Computed values

According to HSE06 hybrid DFT, interstitial Pt in alpha-quartz SiO2 (space group P3221) (charge +1, spin 1/2, about C2 symmetry, nucleus: O with 2 Si at 1.67 Å and 1 Pt at 2.05 Å, 2.05 Å from the atom with the most spin, mean of 2 alike) has an a_iso(¹⁷O) of -6.62 MHz, a ¹⁷O dipolar hyperfine coupling T (A∥ = a_iso + 2T) of -2.94 MHz, a ¹⁷O CQ of 5.95 MHz, a ηQ of 0.42, a N↑ − N↓ in the atom's Voronoi cell of 0.019 electrons and a site-projected net spin of s character (PAW sphere) of 0.001 electrons.

According to HSE06 hybrid DFT, Cr on Hf's site in monoclinic HfO2 (space group P21/c) (charge +1, spin 1/2, about C1 symmetry, nucleus: O with 1 Cr at 1.77 Å and 2 Hf at 2.15 to 2.19 Å, 1.77 Å from the atom with the most spin) has an a_iso(¹⁷O) of 3.85 MHz, a ¹⁷O dipolar hyperfine coupling T (A∥ = a_iso + 2T) of -12.4 MHz, a ¹⁷O CQ of -3.95 MHz, a ηQ of 0.45, a N↑ − N↓ in the atom's Voronoi cell of 0.010 electrons and a site-projected net spin of s character (PAW sphere) of -0.001 electrons.

At the PBEsol on HSE06 geometries level, a Mg–H defect pair (Mg_Al–Hᵢ) in sapphire (aluminum(III) oxide) (charge +2, spin 1, about C1 symmetry, nucleus: O with 3 Al at 1.88 to 2.00 Å, 2.72 Å from the atom with the most spin) shows an a_iso(¹⁷O) of -13.4 MHz, a ¹⁷O dipolar hyperfine coupling T (A∥ = a_iso + 2T) of -44.3 MHz, a ¹⁷O CQ of -8.05 MHz and a N↑ − N↓ in the atom's Voronoi cell of 0.581 electrons.